According to HSE06, a (111) surface slab of YbPb3 (around 8 angstroms thick, outermost lead swapped out for tin) has an E_vac − EF of 3.72 eV.